| compound | space group | case | theory | remark | result |
|---|---|---|---|---|---|
| HfSn2Se4Te2 | C2/m | - | rVV10 | - | mean distance from Hf to its 6 nearest neighbours 2.728 Å; mean distance from Sn to its 6 nearest neighbours 3.076 Å |
| SiGe9 | I-4m2 | -0.8% uniaxial strain along [110] | PET-OMAD-S (machine-learned potential) | without LO-TO splitting | highest zone-center phonon 381 cm⁻¹ |